Simulation summary

[ωB97X-D3(BJ)] the gas-phase ligand exchange HfH3F + SiH4 → HfH4 + SiH3F: length of the newly formed Hf–H bond in the first product = 1.85 Å, MBO(Hf–H) for the new bond in the first product = 0.96, Hirshfeld partial charge on the Hf atom of the first product = 0.76 e, length of the new silicon–fluorine bond in the second reaction product = 1.61 Å, Mayer bond order of the second product's new silicon–fluorine bond = 1.06, charge on the silicon centre in the second product by Hirshfeld partitioning = 0.43 e